compound & space group & case & functional & remark & result \\
\hline
Re$_2$CoAl$_3$ & P4/mmm & - & PBEsol & - & bulk modulus B$_0$ 219 GPa \\
GaAlN$_2$ & P$\bar{4}$m2 & at 5 GPa & r2SCAN & - & lattice parameter along the a axis 3.116 Å; unit-cell edge length c 8.783 Å; mass density 4.857 g cm⁻³; average nearest-neighbor distance 1.898 Å; distance from nitrogen to the closest atom in its first coordination shell 1.878 Å; first-shell N bond distance (max.) 1.934 Å \\
Sr$_3$In & P4/mmm & - & r2SCAN & - & average DOS within approximately ±0.2 eV of the Fermi level 0.873 states/eV per atom; average v$_F$ 4.132 10⁵ m/s; ħω_p (directional average) 3.533 eV; Drude plasma frequency for light polarized in the basal plane 3.350 eV; Drude plasma energy ħω_p along the c axis 3.874 eV; directionally averaged resistivity–mean free path product 20.30 10⁻¹⁶ Ω m² \\
SrCaPb2TeSeS2 & Pm & - & r²SCAN-L & - & electron effective mass m* 0.28 m_e \\
In$_3$AlS$_6$ & Cm & shear strain of +3.6% between the [100] and [010] directions & CHGNet 0.3.0+D3(BJ) (machine-learned potential) & doubtful: the cells may differ in a second way, such as a distortion that only some of them made, so their differences needn't come from the stated change & frequency of the lowest Γ-point optical mode (negative values denote imaginary frequencies) 18.96 1/cm \\
PdAuZn & I4mm & - & r2SCAN & - & bulk resistivity at room temperature 6.0 micro-ohm cm \\
Ca$_2$PF & Pmmn & (001) biaxial strain, ε = +2% & r2SCAN & - & calculated E$_{gap}$ 1.58 eV \\
LuNi2Si2 & I4/mmm & +1% uniaxial strain along [100] & SOGGA & - & calculated E$_{gap}$ 0.00 eV \\
Sn$_2$Ge$_2$SSe$_3$ & R3m & uniaxial strain ∥ [11$\bar{2}$0]: +1.5%, transverse dimensions constant & vdW-DF-cx & - & calculated E$_{gap}$ 0.27 eV \\
HfSTe & P-6m2 & - & r²SCAN+rVV10 & without LO-TO splitting & highest-frequency Γ mode without LO–TO splitting 369 1/cm \\
Zr$_2$CO & R$\bar{3}$m & - & OFR2 & - & V/N 12.5 Å3/atom \\
NbPdS2 & P-6m2 & - & PBEsol & - & directionally averaged resistivity–mean free path product 18.78 10⁻¹⁶ Ω m²; bulk resistivity × MFP, basal plane 16.95 10⁻¹⁶ Ω m²; ρ × λ parallel to the c axis 23.95 10⁻¹⁶ Ω m²; isotropic Poisson ratio (VRH) 0.321; longitudinal sound velocity v$_l$ (polycrystalline) 5.514 km s⁻¹; transverse elastic wave velocity in the polycrystal 2.829 km s⁻¹ \\
RhNi3 & I4/mmm & - & PBEsol+SOC & - & average DOS within approximately ±0.2 eV of the Fermi level 1.478 states/eV per atom; maximum local spin moment 0.698 Bohr magnetons; maximum magnitude of the site-projected orbital moment 0.050 Bohr magnetons \\
HfTaSi2O7 & C2 & - & PBEsol & - & frequency of the lowest Γ-point optical mode (negative values denote imaginary frequencies) 121.2 1/cm \\
Ga$_3$Al$_2$P$_3$Sb$_2$ & Imm2 & (001) biaxial strain, ε = -3% & r²SCAN+D3(BJ) & - & V/N 22.4 Å3/atom \\
Mg$_2$Os$_2$P & P4/mbm & - & r²SCAN+SOC & - & average DOS within approximately ±0.2 eV of the Fermi level 0.233 states/eV per atom \\